First-principles data

We ran MACE-MPA-0 (machine-learned potential) on Zr2LaNaO6 (space group Cmmm) and found that its ΔEf is -3.24 eV per atom. We ran PBEsol on ordered AlSb0.2P0.2As0.6 (space group Cm) and found that its ΔEf is -0.38 eV per atom. When ordered Cd0.5Zn0.5O (space group Pm) is calculated with PBE, the ΔEf is -1.11 eV per atom. When Ru2GeSi (space group P21) is calculated with PBEsol, the ΔEf is -0.49 eV per atom. We ran PBEsol on Al3Ga2InP3As3 (space group Cm) and found that its ΔEf is -0.39 eV per atom. We ran LDA on SnZrS4 (space group P2/m) and found that its ΔEf is -1.12 eV per atom. We ran PBE+D3(BJ) on Sn14GeC (space group F-43m) and found that its ΔEf is 0.23 eV per atom. When Ga2AlP2As (space group Imm2) is calculated with PBEsol, the ΔEf is -0.41 eV per atom. When ordered PbSnSe0.5S1.5 (space group Fmm2) is calculated with LDA, the ΔEf is -0.54 eV per atom. When NiRuSi2 (space group P2_1) is calculated with WC (remark: doubtful: it includes the strain energy of another functional's geometry), the ΔEf is -0.66 eV per atom. We ran r²SCAN on Lu2Si3N4O3 (space group P-42_1m) and found that its ΔEf is -2.29 eV per atom. When SnRbCsI2Br4 (space group I-4m2) is calculated with PET-OMAD-S (machine-learned potential), the ΔEf is -1.26 eV per atom. We ran optB88-vdW on a sheet of ZrPtS2Se2 (space group Pm) (1 layer) (remark: doubtful: it includes the strain energy of another functional's geometry) and found that its ΔEf is -0.85 eV per atom. We ran r²SCAN on AlSc5N6 (space group C2/m) and found that its ΔEf is -2.01 eV per atom. We ran r2SCAN+D4 on In4B2P3As3 (space group Cm) (remark: doubtful: it includes the strain energy of another functional's geometry) and found that its ΔEf is -0.13 eV per atom. We ran r²SCAN on ordered In0.5Ga0.5P0.5Sb0.25As0.25 (space group Pm) and found that its ΔEf is -0.34 eV per atom. When ReCoP (space group Pnma) is calculated with SevenNet-l3i5 (machine-learned potential), the ΔEf is -0.42 eV per atom. When CuPt-ordered InGaAs2 (space group R3m) is calculated with TPSS (remark: doubtful: it includes the strain energy of another functional's geometry), the ΔEf is -0.24 eV per atom. When NiRuGeSi (space group P2_1) is calculated with r2SCAN+rVV10, the ΔEf is -0.42 eV per atom. When ordered Mg0.5Zn0.5O (space group R-3m) is calculated with PBE, the ΔEf is -1.98 eV per atom. We ran PW91 on Tl2AlInSe4 (space group I-42m) (remark: doubtful: it includes the strain energy of another functional's geometry) and found that its ΔEf is -0.63 eV per atom. When K4Zn3CdO6 (space group P1) is calculated with MACE-MPA-0 (machine-learned potential), the ΔEf is -1.42 eV per atom. When In3YN4 (space group Cmmm) is calculated with PBE, the ΔEf is -0.17 eV per atom. When alpha-quartz SiO2 (space group P3221) is calculated with vdW-DF, the ΔEf is -2.69 eV per atom. Experiment gives SiO2 (P3221) a formation enthalpy of -910.9 kJ/mol, or -3.147 eV/atom (low quartz (α-quartz), 298 K).